Crystal, Space group, Case, Theory, Remark, ¹¹B Fermi contact term A_iso [MHz], Dipolar hyperfine coupling T of ¹¹B (A∥ = a_iso + 2T) [MHz], ¹¹B quadrupolar coupling constant CQ [MHz], net unpaired spin inside the atomic Voronoi polyhedron [electrons]
cubic BN, F-43m, "interstitial B, charge +2, spin 1/2, about C3v symmetry, nucleus: B with 4 N at 1.55 to 1.59 Å, 2.48 Å from the atom with the most spin", PBEsol on HSE06 geometries, this charge is never the stable one, 18.0, 1.28, -0.42, 0.018